Simulation summary

At the r2SCAN meta-GGA level, a Zn atom (bonded to 4 O; 3.62 Å from the defect) (the lower in coupling of 2 such) at interstitial H (charge -1; as H on metal; nearest metals Zn at 1.7 Å, Zn at 1.7 Å, Zn at 2.6 Å, Zn at 2.7 Å and Zn at 2.9 Å) in indium zinc oxide (amorphous, 1 In per 2 Zn) (remark: such values missed their lab check; a learned potential made the glass; usually not the lowest form at this charge; includes a lasting rearrangement of the glass) shows a quadrupole coupling C_Q of ⁶⁷Zn of -11.2 MHz and a field-gradient asymmetry η of 0.80.
At the r2SCAN+rVV10 level, one H2O molecule on free-standing graphene with a four-atom hole (one C and its three neighbours) (remark: r2SCAN+rVV10 missed its lab check on the few such cases measured; assumes that the spin changes freely) shows a barrier to pass through the sheet from its physisorption well of 2.97 eV.
At the PBEsol on HSE06 geometries level, a P dopant on a Si site complexed with a S dopant on an O site in alpha-quartz SiO2 (No. 154) (charge 0, spin 1/2, about C1 symmetry, nucleus: O with 1 P at 1.63 Å and 1 Si at 1.64 Å, 1.63 Å from the atom with the most spin) (remark: this charge is never the stable one) shows an isotropic ¹⁷O hyperfine coupling a of -85.5 MHz, an axial ¹⁷O hyperfine coupling b (A∥ = a + 2b) of -24.8 MHz, a quadrupole coupling eQVzz/h of ¹⁷O of -5.65 MHz and a net spin on the atom (in its Voronoi cell) of 0.148 electrons.
According to GGA-PBEsol, Nb_1 on Al(111) (no chemical reaction with the support) (remark: the same calculation in r2SCAN+rVV10 missed its lab check; the program warned about an electronic state) has a binding energy against the free atom (positive if bound) of 4.52 eV.
At the optB88-vdW//rev-vdW-DF2 level, the reaction MoCp2Cl2* → Mo(cyclo[CCHCHCHCH])CpCl2* + H* on Mo(110) precovered with 11.4 O per nm² (surface cell area 1.75 nm²) (remark: the same calculation in rev-vdW-DF2 missed its lab check on clean surfaces' barriers; the layer has a lower arrangement that the search missed; the layer rearranges into a higher form than its reference, and a lower one may exist; it binds differently on the clean surface) shows an energy of the transition state less that on the clean surface, both relative to the gas of 1.01 eV.
At the binary-encounter-Bethe (BEB) theory on G0W0 levels//ωB97X-D3(BJ) level, gaseous CrOCl2 (name: dichlorooxochromium) (remark: not checked against measurements) shows a total electron-impact ionization cross section at 12 eV of 0.0481 Å², a total electron-impact ionization cross section at 15 eV of 1.23 Å², a total electron-impact ionization cross section at 20 eV of 3.84 Å², a total electron-impact ionization cross section at 30 eV of 7.33 Å², a total electron-impact ionization cross section at 50 eV of 10.3 Å² and a total electron-impact ionization cross section at 70 eV of 11.1 Å².
According to HSE06 hybrid DFT, Sn on Ge's site next to a vacancy of Ge in rutile GeO2 (P42/mnm) (in the lowest form on its migration path) (remark: a rival form or path lies close; not checked against measurements) has a relaxation volume (charge -4, Fermi level at the valence band top) of 19.1 Å³ and a relaxation volume (charge -4, Fermi level at the conduction band bottom) of -14.7 Å³.
At the rev-vdW-DF2 level, SiCl3F adsorbed on the Si-terminated HfSi(210) surface (b < c < a) shows a zero-point energy change on adsorption of 0.02 eV, a net Bader charge on the adsorbate of -0.10 e, a work function change on adsorption (one adsorbate per 1.07 nm²) of -0.25 eV and a highest harmonic wavenumber of the adsorbate of 894 cm-1.